Calculated properties

formula  symmetry  system  functional  remark  result
trigonal In₅NiY₃  P31m, #157  neutral Y vacancy (VY), supercell size: 27 atoms  r2SCAN meta-GGA  -  average outward breathing displacement of the defect's nearest neighbours -0.063 Å; max. displacement of host atoms 0.160 Å
trigonal Sn₂GeSe₃  P3m1, #156  neutral Ge vacancy (VGe), supercell size: 24 atoms  DFT (PBEsol)  -  average outward breathing displacement of the defect's nearest neighbours 0.060 Å; max. displacement of host atoms 0.127 Å
rhombohedral AgAuPd₂Sc₄  R3̄m, #166  neutral Pd on the Au site (PdAu), supercell size: 32 atoms  r2SCAN meta-GGA  -  average outward breathing displacement of the defect's nearest neighbours -0.026 Å; max. displacement of host atoms 0.027 Å
triclinic Pd₃Zr₂Te₁₀  P1̄, #2  neutral Te vacancy (VTe) (site 1 of 5), supercell size: 30 atoms  rVV10  -  average outward breathing displacement of the defect's nearest neighbours 0.318 Å; max. displacement of host atoms 0.727 Å
orthorhombic ordered Ba₀.₂₅Sr₀.₇₅S  Cmmm, #65  neutral Ba on the Sr site (BaSr) (site 2 of 2), supercell size: 48 atoms  r2SCAN meta-GGA  -  average outward breathing displacement of the defect's nearest neighbours 0.077 Å; max. displacement of host atoms 0.085 Å
Sn3GeSi10  R3m  neutral Sn vacancy (site 1 of 3), 42-atom cell  r2SCAN meta-GGA  doubtful: a label or description may not fit the structure that was computed  average outward breathing displacement of the defect's nearest neighbours -0.752 Å
rhombohedral In₂S  R3̄m, #166  neutral In vacancy (VIn) (3-fold site), supercell size: 24 atoms  DFT (PBEsol)  -  average outward breathing displacement of the defect's nearest neighbours 0.104 Å; max. displacement of host atoms 0.188 Å
monoclinic Ge₆STe₅  Pm, #6  neutral Te vacancy (VTe) (site 4 of 5), supercell size: 24 atoms  r2SCAN meta-GGA  -  average outward breathing displacement of the defect's nearest neighbours -0.185 Å; max. displacement of host atoms 1.130 Å